Simulation summary

Formula, Space group, Method, CIELAB lightness, "CIELAB a* (+ red, − green)", Color parameter b*, Metric chroma C*ab
AlBa2Zn3, "Fmmm, no. 69", DFT (r2SCAN), 81, -2, 19, 20
GeNiSr, "P2_13, no. 198", DFT (r2SCAN), 79, -2, 4, 4
B7IrY3, "Cmcm, no. 63", DFT (r2SCAN), 69, 3, 1, 4
Co3GaTa2, "P6_3/mmc, no. 194", DFT (r2SCAN), 79, 2, 0.00, 2
Cu2HfRh, "I4/mmm, no. 139", DFT (r2SCAN), 76, 0.00, -3, 3
Al3MgPt, "Pnma, no. 62", DFT (r2SCAN), 85, -1, 0.00, 1
Bi8Ca4Pt3, "P-4m2, no. 115", r²SCAN+rVV10, 85, -1, 18, 18
AlCa2Zn, "Fm-3m, no. 225", DFT (r2SCAN), 79, -5, -8, 10
Hf2NiPd, "C2/m, no. 12", DFT (r2SCAN), 77, 2, 4, 5
Ca3In2Ge4, C2/m, DFT (r2SCAN), 78, 3, -2, 3
B4U, "P4/mbm, no. 127", DFT (r2SCAN), 73, 3, 6, 6
CaPt3As, I4mm, DFT (r2SCAN), 77, 6, -3, 6
InY5Zn4, "P4/mmm, no. 123", DFT (r2SCAN), 77, 1, 0.00, 1
AlPdSi2Sr, "I-4m2, no. 119", DFT (r2SCAN), 72, 0.00, -6, 6
NiRhP, P4/nmm, DFT (r2SCAN), 77, -3, 6, 7
Ba2GeIrPt, "P4/nmm, no. 129", DFT (r2SCAN), 66, 1, 0.00, 1